With r2SCAN, we obtain for La2Ni3PtGe4 (space group P-4m2, tetragonal) a ρλ product along the least favorable axis of 22.4 ×10⁻¹⁶ Ω m² and a current spin polarization of 19 %. With r2SCAN, we obtain for Ba2Ir3CuSb4 (space group P-4m2, tetragonal) a volume per atom of 23.3 Å³ per atom. Calculations on C10H18Cl2N2O4Zn (space group C2/c, monoclinic) with r²SCAN+rVV10 yield a Bader partial charge averaged over N sites of -1.12 e, a Bader partial charge averaged over H sites of 0.16 e, a Bader partial charge averaged over Zn sites of 1.26 e, a Bader partial charge averaged over C sites of 0.46 e, a Bader partial charge averaged over O sites of -1.27 e and a Bader partial charge averaged over Cl sites of -0.69 e. With r2SCAN, we obtain for Ni2PtCu2Ga2 (space group C2/m, monoclinic) an occupation n_4s per Ga atom of 1.2, an occupied Ga 4s band center relative to the Fermi level of -7.43 eV, an occupation n_4p per Ga atom of 2.5 and an occupied Ga 4p band center relative to the Fermi level of -4.29 eV.